Simulation summary

BaCd2 (space group No. 74), temperature: 100 by self-consistent phonons (a learned potential corrected by r2SCAN, on DFT's structure as the potential relaxed it when warm) → minimum static SCPH frequency in the supercell at 100 K with a machine-learned potential corrected to r2SCAN 18 cm⁻¹, static frequency of the softest cell-doubling mode at 100 K (SCPH, r2SCAN-corrected potential) 27 cm⁻¹, lowest static optical phonon frequency at Γ (SCPH, r²SCAN-corrected potential, 100 K) 48 cm⁻¹, anharmonicity score σ^A at 100 K from SCPH using an r2SCAN-corrected MLIP 0.20, V(100 K) from SCPH with an ML potential corrected to r²SCAN 32.10 Å^3/atom, vibrational free energy F_vib at T = 100 K (SCPH, r²SCAN-corrected ML potential) 0.6 meV per atom